DFT results

Compound	Symmetry	System	Theory	Remark	Result
amorphous Al2O3 surface with F at an areal density of 7.2 atoms/nm²	-	intact adsorbed EtOH, adsorbed at an areal density of 0.90/nm²	r2SCAN on r2SCAN+rVV10 geometries	one small patch, and a learned potential made the glass; the surface is metastable, as it has a lower form	shift of the vacuum level by the adsorbate (relative to the adsorbate-free surface) -1.06 eV
amorphous indium gallium zinc oxide with an atomic ratio of In:Ga:Zn = 1:4:1	-	Ga atom (neighbours O at 1.84, 1.87 and 1.87 Å; nearest metal In at 3.03 Å; 1.81 Å from the defect) with the most spin in its sphere at an O vacancy (charge +1; the missing O was bonded to 2 Ga and 1 Zn; nearest metals Ga at 1.8 Å, Ga at 1.9 Å, Zn at 2.2 Å, Zn at 3.6 Å and Zn at 3.7 Å)	HSE06 on r2SCAN geometries	not checked against measurements; a learned potential made the glass; this method's Ga and In couplings were 30 to 70% too small in two measured radicals; the isotropic part lacks core polarization; this form is never the stable one in HSE06	isotropic ⁶⁹Ga hyperfine coupling 1316 MHz; principal ⁶⁹Ga hyperfine value (smallest in size) 1257 MHz; principal ⁶⁹Ga hyperfine value (middle in size) 1261 MHz; principal ⁶⁹Ga hyperfine value (largest in size) 1429 MHz
gaseous CoH2F	-	name: fluorodihydridocobalt	ωB97M-V//ωB97X-D3(BJ)	not checked against measurements; a ground state's spin is unsure; a species has a lower, rearranged form; a structure keeps a stray imaginary mode	adiabatic electron affinity 3.14 eV
low-density amorphous InGaZnO4 (5.24 g/cm³)	-	O atom (of a hydroxyl; neighbours Ga at 2.02 Å (which has 5 O), In at 2.06 Å (5 O); H at 0.981 Å; 0.98 Å from the defect) at interstitial H (charge +1; as a hydroxyl; nearest metals Ga at 2.5 Å, Ga at 2.6 Å, Zn at 2.6 Å, In at 2.7 Å and Ga at 2.9 Å)	LAK with a full core hole on r2SCAN geometries	such values missed their lab check; a learned potential made the glass	shift of the onset of the O K-edge absorption (relative to the same atom without the defect) 2.21 eV; shift of the centroid of the O K-edge absorption (relative to the same atom without the defect) 1.09 eV
elementary step SiCl3N(CH3)2* → SiCl2N(CH3)2* + Cl* on the Si-terminated (011) surface of MnP-type RhSi (axes b < a < c)	-	-	optB88-vdW//rev-vdW-DF2	not checked against measurements	reaction energy (each species adsorbed separately) -1.56 eV
Al(Me-amd)(CH3)2 adsorbed on Rh(111)	-	Me-amd: N,N'-dimethylacetamidinate	detailed balance with unit sticking on optB88-vdW//rev-vdW-DF2	the same calculation in rev-vdW-DF2 missed its lab check on binding energies; some starts fell apart, so it may be short-lived	log10 of the desorption rate constant in s⁻¹ (200 °C) -4.4; log10 of the desorption rate constant in s⁻¹ (300 °C) 0.1; log10 of the desorption rate constant in s⁻¹ (400 °C) 3.2
reaction MoH2Cp2* → MoH2(cyclo[CCHCHCHCH])(Cp)* + H* on Mo(110) precovered with 11.4 H per nm²	-	supercell area of 1.75 nm²	optB88-vdW//rev-vdW-DF2	the same calculation in rev-vdW-DF2 missed its lab check on clean surfaces' barriers; the barrier may be far too high, as the path may not begin at the reactant's lowest pose	energy of the transition state relative to the gas-phase reactant -2.20 eV
hcp Ru	#194	migration of the Ga(Ru)–V(Ru) pair, path: the lowest for long-range travel	GGA-PBEsol	a rival form or path lies close; this method missed its lab check	migration volume (positive if pressure raises the barrier) 1.9 Å³; slope of the migration barrier with tensile biaxial strain in the (001) plane -68 meV/%; slope of the migration barrier with tensile strain under uniaxial stress along [100] (minimum over orientations) -64 meV/%; slope of the migration barrier with tensile strain under uniaxial stress along [100] (maximum over orientations) 52 meV/%
free-standing (111) slab of cubic (Fm-3m) ZrO2 with 5 cation layers	-	in-plane lattice relaxed, with areas as cut, bare, held to its symmetry	r2SCAN on r2SCAN+rVV10 geometries	not checked against measurements	energy of the crystal that it was cut from relative to the bulk monoclinic (P21/c) phase 167.6 meV per cation
c-BN	-	Cu(i), q = -1, no scattering by free electrons or holes	HSE06 (partly with r2SCAN force constants) + T-matrix and Boltzmann transport	the same calculation in r2SCAN missed its lab check on dopants that give free carriers; the defect's scattering is probably a little low; rough, as it's largely extrapolated to long waves; from a small supercell, whose images affect the defect strongly	lattice thermal conductivity at 300 K (1e21 defects/cm³) 78.3 W/(m K)
Ni(EtCp) adsorbed on Ni(111)	-	-	rev-vdW-DF2	-	net Bader charge on the adsorbate 0.16 e; work function change on adsorption (one adsorbate per 0.85 nm²) -0.94 eV; highest harmonic wavenumber of the adsorbate 3152 cm-1
α-quartz SiO2	#154	B(Si)–V(O) complex, spin state with total moment 0 μB for defect charge +1 and 1 μB for defect charge 0, metastable form of the defect at charge +1	r²SCAN	one vibration describes it poorly; such values missed their lab check	Huang Rhys factor (charge +1, from the geometry of charge 0) 55; effective phonon energy (charge +1, along the +1/0 configuration coordinate) 34 meV; Huang Rhys factor (charge 0, from the geometry of charge +1) 52; effective phonon energy (charge 0, along the +1/0 configuration coordinate) 50 meV
monoclinic HfO2	-	Ru(i), charge -1, spin 1/2, about C1 symmetry, nucleus: Ru with 4 O at 2.04 to 2.28 Å and 5 Hf at 2.59 to 2.76 Å, part of the defect and with the most spin	HSE	transition-metal guests' couplings missed their lab check; this charge is never the stable one; the orbital term is left out, and may be large	isotropic ¹⁰¹Ru hyperfine coupling a -121 MHz; axial ¹⁰¹Ru hyperfine coupling b (A∥ = a + 2b) -23.5 MHz
diamond cubic Si	-	Ge(Si)–C(i) complex, charge 0, Cs symmetry, local vibrational mode: the highest of 2	PBEsol at r2SCAN's lattice	-	harmonic wavenumber (64-site cell, one k-point) 969 cm-1
the reaction SiH3Cl* → SiH3* + Cl* on Si-terminated CoSi2(111) precovered with 16.1 Si per nm²	-	1.12 nm² cell	RPBE//rev-vdW-DF2	-	reverse activation barrier from the separately adsorbed products 1.78 eV; energy of the transition state relative to the gas-phase reactant 1.15 eV; energy of the transition state less that on the clean surface, both relative to the gas 0.02 eV
amorphous Al2O3/bixbyite In2O3(001) heterostructure containing a near-interface Si_In center with extra H	-	at a depth of 3.7 Å from interface 1 in bixbyite In2O3	r²SCAN	one site in one model; shallow levels aren't counted	stable charge across the gap of bixbyite In2O3 2 e